Simulation summary

tetragonal MgHgTe$_{2}$ (P$\bar{4}$m2) was studied in r2SCAN+rVV10, where its bulk modulus equals 41 GPa.